DFT results

Within rev-vdW-DF2//r2SCAN+rVV10, the reaction O-H* + RuO4 → O-RuO3(OH)* at a full inhibitor layer of (dimethylamino)trimethylsilane (bound by SiMe3(NMe2) + H* → SiC3H9* + C2H7N; 2.8 per nm²), less one molecule per cell, on amorphous SiO2 with 4.1 OH per nm² (1.45 nm² cell) (remark: not checked against measurements; one patch of a glass that a learned potential made; the slab has a lower form) is found to have an E_TS relative to the separated reactants of 1.09 eV, a reaction barrier from the adsorbed state of 1.45 eV, a ΔE_TS = E_TS(with inhibitor) − E_TS(without inhibitor), best site on each surface of 0.38 eV and a ΔE, separated reactants → adsorbed products of 0.75 eV.
The reaction [C2F3O2]* + Hf(NMe2)4 → NMe2* + [C2F3O2]Hf(NMe2)3* (Hf(NMe2)4 = tetrakis(dimethylamido)hafnium) at a full inhibitor layer of CF3COOH (bound by CF3COOH → C2O2F3* + ½ H2; 6.1 per nm²) on bare Cu(111) (1.48 nm² cell) was studied in r2SCAN+rVV10 (remark: not checked against measurements; a lower path may exist; from a constrained structure, not a true saddle), where its E_TS relative to the separated reactants equals 3.67 eV.
The reaction Si2Cl6 → Si2Cl5* + Cl* at a full inhibitor layer of (dimethylamino)trimethylsilane (bound by SiMe3(NMe2) → SiC5H14N* + ½ H2; 2.0 per nm²) on bare W(110) (1.48 nm² cell) was studied in rev-vdW-DF2//r2SCAN+rVV10 (remark: not checked against measurements; from a constrained structure, not a true saddle; the inhibitors move aside, over an unknown barrier; the top may be a constrained point on the way into the layer), where its E_TS relative to the separated reactants equals 0.84 eV and its ΔE_TS = E_TS(with inhibitor) − E_TS(without inhibitor), best site on each surface equals 1.38 eV.
The reaction N-H* + MoO2Cl2 → N-MoO2Cl* + HCl at a full inhibitor layer of acetylacetone (enol) (bound by Hacac + NH2* → C5H7O2* + NH3; 3.4 per nm²), less one molecule per cell, on amorphous Si3N4 film surface with NH2 and NH site densities of 4.3 and 4.3 nm⁻², respectively (in-plane cell area 1.16 nm²) was studied in HSE06-D3(BJ)//r2SCAN+rVV10 (remark: not checked against measurements; its edge-sharing tetrahedra may be unusually reactive; one patch of a glass that a learned potential made; the slab has a lower form), where its E_TS relative to the separated reactants equals 0.11 eV, its reaction barrier from the adsorbed state equals 1.06 eV, its ΔE, separated reactants → adsorbed products equals -0.10 eV and its reaction energy between isolated reactants and isolated products equals 0.26 eV.
Within r2SCAN+rVV10, the reaction O-H* + HfCl4 → O-HfCl3* + HCl on TiN(111) ending in a complete oxygen layer at the would-be nitrogen sites, with every third O atom bonded to H (in-plane cell area 0.93 nm²) (remark: this method missed its lab check on barriers; a higher saddle may lie on the way; other bonds change too) is found to have an E_TS relative to the separated reactants of -1.09 eV.
The reaction Si-O + NH3 → Si-NH2 + H-O of one molecule with one Si-O bond in OSG network (SiCOH) of composition Si22C22O33H66 with as many CH3 groups as silicon atoms (scission of a representative 1.62 Å bond, with 3 O and 1 C around the attacked silicon and 2 Si subtending 150° at the leaving oxygen) was studied in PBE0-D3(BJ) on r2SCAN+rVV10 geometries (remark: barely checked against measurements; the glass is a bond-switching model; probably about 0.2 eV too low, to judge by coupled cluster on molecules), where its relative TS energy ΔE_TS (w.r.t. the gas-phase reactant and guest-free glass) equals 1.52 eV and its E_act with respect to the molecule's most favorable state next to the bond equals 1.67 eV.
The reaction O-[C3H9Si]* + Hf(NMe2)4 → O-Hf(NMe2)3* + [C3H9Si]NMe2 (Hf(NMe2)4 = tetrakis(dimethylamido)hafnium) at a full inhibitor layer of chlorotrimethylsilane (bound by SiMe3Cl + H* → SiC3H9* + HCl; 2.5 per nm²), less one molecule per cell, on amorphous HfO2 with 6.7 OH/nm² (in-plane cell area 1.19 nm²) was studied in optB88-vdW//r2SCAN+rVV10 (remark: not checked against measurements; from a constrained structure, not a true saddle; one patch of a glass that a learned potential made; other bonds change too), where its E_TS relative to the separated reactants equals -0.39 eV and its reaction barrier from the adsorbed state equals 0.98 eV.
The reaction Si-CH3 + NH3 → Si-NH2 + CH4 of one molecule with one Si-CH3 bond in hydrogenated amorphous silicon carbonitride (SiCN:H) with 39% H (modelled as Si36N22C28H54) (at one 1.87 Å bond picked as typical, with the attacked Si bonded to 2 N and 2 C, and the leaving C to 3 H and 1 Si at angles of 107°, 111° and 115° to the bond) was studied in r2SCAN+rVV10 (remark: barely checked against measurements; the glass is a bond-switching model; probably about 0.2 eV too low, to judge by coupled cluster on molecules), where its relative TS energy ΔE_TS (w.r.t. the gas-phase reactant and guest-free glass) equals 2.26 eV.
The reaction [C2H5S2]* + MoO2Cl2 → Cl* + [C2H5S2]MoO2Cl at a full inhibitor layer of 1,2-ethanedithiol (bound by ethanedithiol + OH* → C2H5S2* + H2O; 2.7 per nm²), less one molecule per cell, on amorphous Al2O3 with 7.2 OH/nm² (in-plane cell area 1.11 nm²) was studied in r2SCAN+rVV10 (remark: not checked against measurements; one patch of a glass that a learned potential made; the slab has a lower form), where its E_TS relative to the separated reactants equals -0.70 eV, its reaction barrier from the adsorbed state equals 0.76 eV, its ΔE, separated reactants → adsorbed products equals -1.39 eV and its reaction energy between isolated reactants and isolated products equals -0.32 eV.
The reaction [C2H3O2]* + HfCl4 → Cl* + [C2H3O2]HfCl3* at a full inhibitor layer of acetic acid (bound by AcOH → C2H3O2* + ½ H2; 6.8 per nm²) on Co (0001), bare (in-plane cell area 1.47 nm²) was studied in rev-vdW-DF2//r2SCAN+rVV10 (remark: not checked against measurements; the top may be a constrained point on the way into the layer), where its E_TS relative to the separated reactants equals -0.49 eV.
Within optB88-vdW//r2SCAN+rVV10, the reaction [C5HF6O2]* + Mo(CO)6 → [C5HF6O2]Mo(CO)5* + CO at a full inhibitor layer of hexafluoroacetylacetone (enol) (bound by Hhfac → C5HO2F6* + ½ H2; 2.6 per nm²) on Mo (110), bare (in-plane cell area 1.54 nm²) (remark: not checked against measurements; a higher saddle may lie on the way; an unconfirmed saddle) is found to have an E_TS relative to the separated reactants of 2.82 eV and a reaction barrier from the adsorbed state of 3.37 eV.
Within rev-vdW-DF2//r2SCAN+rVV10, the reaction [C6H13S]* + Ru(EtCp)2 → EtCp* + [C6H13S]Ru(EtCp) (Ru(EtCp)2 = bis(ethylcyclopentadienyl)ruthenium) at a full inhibitor layer of hexanethiol (bound by HexSH → C6H13S* + ½ H2; 5.7 per nm²), less one molecule per cell, on Ru (0001), bare (in-plane cell area 1.57 nm²) (remark: not checked against measurements; an inhibitor lifts off the surface, over an unknown barrier; includes a rearrangement of the surface; the top may be a constrained point on the way into the layer) is found to have an E_TS relative to the separated reactants of 3.32 eV.